Simulation summary

MgSnSb2 (I-42d) by r2SCAN+rVV10 → theoretical density 4.68 g cm⁻³, energy relative to competing phases 22 meV atom⁻¹, cohesive energy per atom 2.91 eV atom⁻¹